[HSE06 ΔSCF on r2SCAN+rVV10 geometries] hydroxylated α-Al2O3(0001) slab carrying 15.3 bridging OH groups per square nanometer of surface, Al atom (in C4H10AlO; bonded to O and C, and to 3 O of the surface) of the adsorbed product of the step O-H* + AlMe2(OiPr) → O-AlMe(OiPr)* + CH4, θ = 0.73 nm⁻² (remark: its lab check passed, but had no case like this; its calibration, in a metal, may not carry over; the product may have lower forms): core-level Al 2p3/2 binding energy (from the vacuum level of the adsorbate-free surface, calibrated to one measured line) = 77.47 eV
[r2SCAN ΔSCF on r2SCAN+rVV10 geometries] bare Al(111), surface Al atom (bonded to 9 Al, and to Cl of the adsorbate; 0.2 Å above the adsorbate-free surface's top heavy atom; one of 2 alike) beside intact adsorbed SiHCl3, coverage 0.91 per nm² (remark: its lab check passed, but had no case like this; partly dissociated, with a bond stretched by over 18%; at best metastable, as a reacted form is lower): core-level Al 2p3/2 binding energy (from the Fermi level, calibrated to one measured line) = 73.05 eV, core-level Al 2p3/2 binding-energy shift (relative to the substrate's own line) = 0.40 eV, initial-state part of the Al 2p3/2 shift (relative to the substrate's own line) = 0.38 eV, final-state (screening) part of the Al 2p3/2 shift (relative to the substrate's own line) = 0.02 eV